DFT results

Task: estimate the r2SCAN result for MgFeIr2 [P4/mmm].
Answer: net magnetic moment μ 0.00 μ_B/atom